Simulation summary

indium antimonate in I41md; optB86b-vdW; formation enthalpy: -1.58 eV atom⁻¹
L12 TaIr3 in Pm-3m; DFT-r2SCAN; net magnetization: 0.00 μ_B/atom
potassium hexafluorobismuthate(V) in R-3m; DFT-HSE06; calculated energy band gap: 4.98 eV
Sc2SiI2 in R-3m; r2SCAN+rVV10; volume: 28.0 Å³/atom
ZnSe:Li ([Li] = 10^17.7 cm⁻³, growth temperature 1000 °C, anion share 0.95); VASP (PBEsol with hybrid band edges); log10 of the p-type carrier density in 1/cm³: 17.06; log₁₀ of the concentration of compensating charges in cm⁻³: 17.23; supersaturation in energy terms: -0.703 eV
diarsenic pentoxide in C2/c; DD-r2SCANH with spin-orbit coupling; DD-r²SCANH E_g(min. direct) − E_g(fundamental): 0.23 eV
cadmium metasilicate in R-3; DFT-r2SCAN; formation enthalpy: -2.21 eV atom⁻¹ [measured: CdSiO3 (phase not stated): formation enthalpy -1189 kJ/mol (298 K)]
Lu2Ni2I in P-6m2; a learned potential, which relaxed it where DFT didn't; MLIP-relaxed volume: 22.05 Å³/atom; formation energy ΔE_f predicted by a machine-learned interatomic potential (MLIP) for its own relaxed structure: -0.688 eV atom⁻¹; energy above hull after MLIP-only relaxation: 100 meV per atom
MoTe2:Sb ([Sb] = 10^19.3 cm⁻³, growth temperature 800 °C, anion share 1); VASP (PBEsol); log10 of the p-type carrier density in 1/cm³: 18.46; acceptor binding energy: 0.147 eV; log₁₀(solubility/cm⁻³): 17.11; supersaturation in energy terms: 0.491 eV
NiGeSb in P21/c; DFT-r2SCAN; formation enthalpy: -0.14 eV atom⁻¹
K2NiF4-type Ba2RuO4 in I4/mmm; r2SCAN+rVV10; formation enthalpy: -2.37 eV atom⁻¹
K4ZnBeO4 in I222; DD-r2SCANH with spin-orbit coupling; calculated energy band gap: 6.13 eV
K3TlI4 in Pm-3m; an optimally tuned hybrid (PBE-based, with a spin-orbit correction); calculated band gap indirectness (E_dir − E_g) from the optimally tuned hybrid: 0.00 eV
(100) La2Ru2Al surface in Immm; DFT-r2SCAN; E_vac − E_F: 2.29 eV
SnGeS2 in P21/m; DFT-HSE06; calculated E_g (direct): 1.37 eV
ThGe in Fm-3m; DFT-r2SCAN; net magnetization: 0.00 μ_B/atom
YOF in P-43m; DFT-r2SCAN; mass density: 5.18 g/cm3; energy above the convex hull of competing phases: 24 meV per atom; atomization energy per atom: 6.80 eV atom⁻¹ [measured: YOF (rhombohedral, R-3m): density 5.23 g/cm³ (powder, X-ray density, X-ray diffraction)]
tetragonal tungsten silicide; DFT-r2SCAN; mass density: 9.91 g/cm3; atomization energy per atom: 6.08 eV atom⁻¹; Fermi-level density of states: 0.064 per eV per atom [measured: density 9.75 g/cm³ (MoSi2 type (C11b), X-ray density)]
GaN: GaN with 3 F added and 1 Ga removed, in charge state +1, structure 7b13c5; our DFT code (PBEsol); relative energy (starting structure = 0): 1.64 eV
LaSm3Bi8O18 in Cm; DFT-r2SCAN; formation enthalpy: -2.10 eV atom⁻¹
(001) KIr2Ge2 surface in I4/mmm; DFT-r2SCAN; E_vac − E_F: 1.69 eV
TiTeSe4 in Cmc21; optB86b-vdW; formation enthalpy: -0.58 eV atom⁻¹
(010) yttrium thiophosphate surface in P-1; r2SCAN+rVV10; surface formation energy: 0.24 J/m2
GaAs: GaAs with 1 Te added and 3 As removed, in charge state −1, structure 3aa293; our DFT code (PBEsol); relative energy (starting structure = 0): -0.51 eV
(10-17) KZrSe2 surface in R-3m; DFT-PBE; surface formation energy: 0.27 J/m2
Sr2PBr in R-3m, interstitial H; r2SCAN+rVV10, against HSE06's band edges; distance of the deepest charge transition level from the closer band edge: 0.85 eV; donor transition level below the conduction band minimum: 0.85 eV; acceptor level above the VBM: 1.37 eV
VNi5 in C2/m; DFT-r2SCAN (remark: the magnetic order is undecided); largest site-resolved magnetic moment: 0.56 Bohr magnetons; saturation magnetization: 0.32 T; magnitude of the spin polarisation of the Fermi-level density of states: 10 %; energy of the lowest non-ferromagnetic order relative to the ferromagnetic state: 0.0 meV per magnetic atom
(111) BaSn3 surface in Pm-3m; DFT-PBE; surface formation energy: 0.23 J/m2
Gd3Sc3IrPd2 in P-62m; DFT-PBE; volume: 23.1 Å³/atom
Ca7V4O17 in R-3m; DFT-r2SCAN; formation enthalpy: -3.02 eV atom⁻¹
magnesium-doped GaP with a dopant concentration of 10^18.1 cm⁻³, annealed at 500 °C after growth at 1000 °C, an anion share of 0 and a hydrogen partial pressure of 10^−2 bar; VASP (PBEsol); log₁₀ of the concentration of compensating charges in cm⁻³: 13.29; supersaturation in energy terms: -0.327 eV
Na2HfO3 in C2/m; DFT-r2SCAN; formation enthalpy: -2.85 eV atom⁻¹